In₂Al₂NAs₃ (space group Amm2), neutral Al antisite on the As site (site 1 of 2), 32-atom supercell, referenced to the pure elements by HSE06 hybrid DFT (remark: doubtful: it includes the strain energy of another functional's geometry) => defect formation energy 2.23 eV
MnPd₈ (space group I4/mmm), neutral C interstitial defect, Mn-rich environment, 27 atoms per supercell by r2SCAN meta-GGA (remark: doubtful: it includes the strain energy of another functional's geometry) => defect formation energy 1.17 eV
Sr2Pt4Zn3In (space group P-4m2), neutral Sr vacancy, 30-atom cell, from the pure elements by r2SCAN+SOC (remark: doubtful: it includes the strain energy of another functional's geometry) => defect formation energy 3.85 eV
Pt5Al (space group P-62m), neutral Pt vacancy (next to 2 Al and 10 Pt), 36-atom cell, Al-rich by HSE06 hybrid DFT (remark: doubtful: it includes the strain energy of another functional's geometry) => defect formation energy 0.78 eV
Cs₂AgCl (space group Cmcm), neutral Cs vacancy (7-fold site), 40-atom supercell, referenced to the pure elements by DFT-LDA (remark: doubtful: it includes the strain energy of another functional's geometry) => defect formation energy 1.68 eV
CdZn₃STe₃ (space group Pm), neutral S antisite on the Te site (site 1 of 3), 32-atom supercell, referenced to the pure elements by DFT (PBEsol) => defect formation energy -0.50 eV
Ga₂Al₂P₃Sb (space group P3m1), neutral Sb vacancy, 32-atom supercell, referenced to the pure elements by DFT (PBEsol) (remark: doubtful) => defect formation energy 1.73 eV
Sr₃Rh₂Zn (space group R3̄c), neutral interstitial Sr, 24-atom supercell, referenced to the pure elements by PET-OMAD-S (machine-learned potential) => defect formation energy 1.23 eV
Pb₄Sn₃S₅Se₂ (space group Cm), neutral Pb antisite on the Sn site (site 1 of 3), 42-atom supercell, referenced to the pure elements by r2SCAN+SOC (remark: doubtful: it includes the strain energy of another functional's geometry) => defect formation energy -0.37 eV
WMoSeTe₃ (space group Pmm2), neutral Te vacancy (site 3 of 3), 24-atom supercell, referenced to the pure elements by rVV10 => defect formation energy 2.41 eV
FePt4Pd4 (space group I4/mmm), neutral Pd vacancy, 27-atom cell, from the pure elements by DFT (PBEsol) => defect formation energy 1.65 eV
SnSiGe₂ (space group C222), neutral Sn antisite on the Ge site (site 1 of 2), 24-atom supercell, referenced to the pure elements by SevenNet-l3i5 (machine-learned potential) => defect formation energy 0.37 eV
strontium pyroniobate (space group C2/m), neutral O vacancy (2-fold site), 33-atom supercell, referenced to the pure elements by HSE06 hybrid DFT => defect formation energy 5.60 eV
ScRh4Ga3 (space group Pmmm), neutral Sc-on-Rh antisite (next to 6 Ga, 6 Rh and 2 Sc), 32-atom cell, from the pure elements by PET-OMAD-S (machine-learned potential) => defect formation energy 1.29 eV
InGa₆P₇ (space group R3), neutral P antisite on the Ga site (site 1 of 2), 28-atom supercell, referenced to the pure elements by PET-OMat-S (machine-learned potential) => defect formation energy 2.57 eV
YNiP (space group P6₃/mmc), neutral Ni antisite on the Y site (site 1 of 2), 36-atom supercell, referenced to the pure elements by r2SCAN meta-GGA => defect formation energy 4.32 eV